Simulation summary

Crystal	Symmetry	Case	Functional	Result	experimental value
CoMoTi	Ima2, No. 46	(010) facet, 8.8 Å film	DFT (PBEsol)	average nearest-neighbor distance 2.434 Å; height difference between the highest and lowest nuclei in the film 7.421 Å; minimum distance between any two atoms 2.346 Å	-
orthorhombic tridymite (SiO$_{2}$)	C222$_{1}$, No. 20	(110) facet, 13.2 Å film	DFT (PBE)	calculated E$_{gap}$ 1.60 eV	bulk SiO2 (phase not stated): band gap 9.0 eV (indirect)
PtPdTe$_{2}$	R3m, No. 160	(11$\bar{2}$0) facet, 8.0 Å film	DFT (PBEsol)	average nearest-neighbor distance 2.604 Å; height difference between the highest and lowest nuclei in the film 6.283 Å; minimum distance between any two atoms 2.593 Å	-
Ga$_{3}$In$_{5}$N$_{8}$	P$\bar{4}$, No. 81	point defect V$_{\mathrm{In}}^{×}$ (site 4 of 4), 32-atom cell	DFT (PBE)	M$_{tot}$ per cell 3.001 Bohr magnetons; largest local magnetic moment (spin contribution) 0.449 Bohr magnetons	-